crystal	symmetry	method	remark	result
tetragonal UIr2Be2	I4/mmm, #139	r2SCAN meta-GGA	-	maximum magnetic moment on an individual atom 2.06 μB; saturation magnetisation μ_0M_s 0.36 T; abs(P(EF)) 72 %; energy gain of the FM state over the most stable alternative spin configuration 48.4 meV per magnetic atom
tetragonal ThCo2Si2	I4/mmm, #139	r2SCAN meta-GGA	-	maximum magnetic moment on an individual atom 0.82 μB; saturation magnetisation μ_0M_s 0.22 T; abs(P(EF)) 12 %; energy gain of the FM state over the most stable alternative spin configuration 7 meV per magnetic atom
tetragonal CsAgF5	P4/nmm, #129	r2SCAN+rVV10	-	maximum magnetic moment on an individual atom 0.11 μB; saturation magnetisation μ_0M_s 0.00 T; energy gain of the FM state over the most stable alternative spin configuration -4 meV per magnetic atom
Ba2Cu2PdO5	Cmmm	r2SCAN meta-GGA	-	maximum magnetic moment on an individual atom 0.48 μB; saturation magnetisation μ_0M_s 0.00 T; abs(P(EF)) 0.0 %; energy gain of the FM state over the most stable alternative spin configuration -39.3 meV per magnetic atom
trigonal LaFeBr	P-3m1, #164	r2SCAN+rVV10	the magnetic order is undecided	maximum magnetic moment on an individual atom 2.45 μB; saturation magnetisation μ_0M_s 0.22 T; abs(P(EF)) 52 %; energy gain of the FM state over the most stable alternative spin configuration 0.0 meV per magnetic atom
monoclinic K3NiOTe	P2_1/m, #11	r2SCAN meta-GGA	-	maximum magnetic moment on an individual atom 0.66 μB; saturation magnetisation μ_0M_s 0.00 T; energy gain of the FM state over the most stable alternative spin configuration -6 meV per magnetic atom
tetragonal YFe4Pd2	P4_2/mnm, #136	r2SCAN meta-GGA	-	maximum magnetic moment on an individual atom 3.07 μB; saturation magnetisation μ_0M_s 1.26 T; abs(P(EF)) 23 %; energy gain of the FM state over the most stable alternative spin configuration 124 meV per magnetic atom
Ni2GaO4	Fd-3m	r2SCAN+U	-	maximum magnetic moment on an individual atom 1.48 μB; saturation magnetisation μ_0M_s 0.50 T; abs(P(EF)) 100 %; energy gain of the FM state over the most stable alternative spin configuration 21 meV per magnetic atom
tetragonal GdOsSi3	I4mm, #107	r2SCAN meta-GGA	-	maximum magnetic moment on an individual atom 7.05 μB; saturation magnetisation μ_0M_s 0.00 T; abs(P(EF)) 0.0 %; energy gain of the FM state over the most stable alternative spin configuration -11 meV per magnetic atom
tetragonal K4ScCr2F12	I4_1, #80	r2SCAN+U	-	maximum magnetic moment on an individual atom 3.09 μB; saturation magnetisation μ_0M_s 0.00 T; energy gain of the FM state over the most stable alternative spin configuration -6.3 meV per magnetic atom
cubic MnBe	Pm-3m, #221	GGA-PBE	-	maximum magnetic moment on an individual atom 2.35 μB; saturation magnetisation μ_0M_s 1.44 T; abs(P(EF)) 47 %; energy gain of the FM state over the most stable alternative spin configuration 71 meV per magnetic atom
monoclinic YbOsIrB2	C2/c, #15	r2SCAN meta-GGA	-	maximum magnetic moment on an individual atom 0.38 μB; saturation magnetisation μ_0M_s 0.06 T; abs(P(EF)) 82 %; energy gain of the FM state over the most stable alternative spin configuration 2.3 meV per magnetic atom